formula, space group, functional, net magnetization [μB per atom]
Zr₄CuP, "P4/mcc, no. 124", r2SCAN, 0.0
SrAg3As2, P-3m1, r2SCAN+rVV10, 0.0